First-principles data

[hybrid DFT (HSE06)] Cd2Zn6Se5STe2 (Cm): average nearest-neighbor distance around Se (CN = 4) = 2.536 Å, average nearest-neighbor distance around S (CN = 4) = 2.450 Å
[r2SCAN+D3(BJ)] rhombohedral Na2KAsI6 (R3, No. 146), arsenic-site antimony, substitution level 1/4: calculated largest spacing between adjacent energy levels near the Fermi level = 2.663 eV, calculated energy gap between occupied and unoccupied states = 2.663 eV
[hybrid DFT (HSE06)] orthorhombic Y3CTe (Cmcm, No. 63), (100) slab, 7.6 Å thick (remark: doubtful: it includes the strain energy of another functional's geometry): surface energy = 1.17 J/m^2
[DFT (r2SCAN)] monoclinic B5N3As2 (Cm, No. 8), arsenic-site tellurium (site 1 of 2), substitution level 1/6: ΔE_sub = 4.65 eV
[DFT (PBEsol)] Co3Cu, (11-20) film, about 7 Å thick ({110} on the underlying cubic axes): a = 4.260 Å, b = 8.239 Å, average nearest-neighbour interatomic distance = 2.358 Å, vertical distance between the top and bottom atoms = 6.136 Å
[rVV10] monoclinic SnSSe (C2/c, No. 15), ultrathin sheet, 3-layer slab: cleavage energy = 0.40 J/m^2
[hybrid DFT (HSE06)] monoclinic BiScO4 (P2/c, No. 13), (001) slab, 5.3 Å thick: calculated energy gap = 2.40 eV
[hybrid DFT (HSE06)] LiBaBi (P63/mmc): calculated largest spacing between adjacent energy levels near the Fermi level = 1.134 eV, calculated energy gap between occupied and unoccupied states = 1.134 eV
[PET-OMat-S (machine-learned potential)] tetragonal SnCo2Fe3MnSi (P-4m2, No. 115): ΔH_mix relative to Mn4Co2SnSi (P-4m2) and Fe4Co2SnSi (P-4m2) = -1.883 meV per atom
[DFT (r2SCAN)] tetragonal MoTa2 (P4/nmm, No. 129), (001) slab, 9.8 Å thick: average nearest-neighbour interatomic distance = 2.784 Å, film thickness t from the outermost nuclear positions = 7.991 Å, shortest nearest-neighbor distance = 2.777 Å
[SG4] monoclinic CoNb2Si2 (C2/m, No. 12), (010) slab, 7.3 Å thick: workfunction = 4.45 eV
[DFT (PBEsol)] In2Ga3P3As2 (Cm), Cd substituting for Ga (site 2 of 3), 1 in 9 (remark: doubtful): ΔE_sub = 0.88 eV
[PET-MAD-S 1.6 (machine-learned potential)] cubic AlIrTaLi (F-43m, No. 216): Voigt–Reuss–Hill shear modulus = 93.02 GPa, isotropic Young's modulus in the Voigt–Reuss–Hill (VRH) scheme = 239.0 GPa, C11 = 258.3 GPa, C12 = 148.5 GPa, C44 = 132.4 GPa, Poisson's ratio (Voigt–Reuss–Hill average) = 0.285
[DFT (r2SCAN)] MnPdNiAu (I-4m2), Pt substituting for Ni, 1 in 8 (remark: doubtful): ΔE_sub = -0.59 eV
[HISS] monoclinic SiC (Cm, No. 8), silicon-site phosphorus (site 7 of 7), dopant: P, 14.3%: density of states within about 0.4 eV of the Fermi energy = 0.052 states/eV per atom
[HSE06+SOC] hexagonal MnK6Te4 (P6_3mc, No. 186), neutral vacant tellurium site (8-fold site), 44 atoms per supercell: calculated largest spacing between adjacent energy levels near the Fermi level = 1.252 eV, calculated energy gap between occupied and unoccupied states = 0.767 eV, M_tot per cell = 19.99 Bohr magnetons, largest local magnetic moment (spin contribution) = 4.488 Bohr magnetons, maximum absolute site-resolved orbital moment m_orb = 0.017 Bohr magnetons
[r2SCAN+SOC] VIr3 (Pm-3m), (311) surface, 6.9 Å film: workfunction = 4.82 eV
[DFT (r2SCAN)] hexagonal NaGeP (P6_3mc, No. 186), (11-20) slab, 9.0 Å thick: surface energy = 0.80 J/m^2
[r2SCAN+SOC] ReMoS4, ultrathin sheet: electron affinity χ = 4.53 eV
[DFT (r2SCAN)] BaZnO2 (Pna21), (010) surface, 3.7 Å film: VBM depth below vacuum = 3.67 eV
[hybrid DFT (HSE06)] tetragonal Cr2V3 (I4/mmm, No. 139), chromium-site copper, substitution level 1/10: density of states within about 0.4 eV of the Fermi energy = 0.687 states/eV per atom
[DFT (PBEsol)] Fe2Pt (Pnma), neutral B interstitial, 24-atom cell, Fe-rich: defect formation enthalpy ΔH_f = -0.03 eV
[optB86b-vdW] Sn3S4Se2, neutral vacant selenium site in a sheet, 36 atoms per supercell: calculated largest spacing between adjacent energy levels near the Fermi level = 1.045 eV, calculated energy gap between occupied and unoccupied states = 0.000 eV
[GW (G0W0@r2SCAN)] monoclinic IrAsTe (P2_1/c, No. 14), (001) slab, 12.4 Å thick: calculated energy gap = 0.66 eV